Ta3Cu2Al3 (P3m1), (11-20) surface, 10.9 Å film by r2SCAN+SOC => electron work function 4.42 eV
intermetallic Ti₂TaNi₂Al₅ (P4/mbm), (1 0 1)-oriented surface, 7.1 Å film by PBEsol => density of states within about 0.2 eV of the Fermi energy 0.851 states/eV per atom
MgLa2N2 (I4/mmm), Fe substituting for Mg, 1 in 5 by rMS-RPBEl (remark: doubtful: it includes the strain energy of another functional's geometry) => substitution energy E_sub 0.21 eV
W₂Mo₂NbCrC₆ (Cm) by SevenNet-l3i5 (machine-learned potential) => incompressibility 318 GPa
intermetallic Sr₃Ca₄ (I4/mmm), (1 0 1)-oriented surface, 9.0 Å film by r2SCAN+rVV10 => density of states within about 0.2 eV of the Fermi energy 1.363 states/eV per atom
intermetallic Zr₂NbAu (P4/mmm), (1 1 0)-oriented surface, 4.8 Å film by HSE03 => electron work function 3.98 eV
cadmium mercury selenide Cd₄HgSe₅ (R3m) by PBEsol (remark: without LO-TO splitting) => highest-frequency Γ mode without LO–TO splitting 194 1/cm
intermetallic BaCaPb (P4/nmm) by rev-vdW-DF2 (remark: without LO-TO splitting) => highest-frequency Γ mode without LO–TO splitting 178 1/cm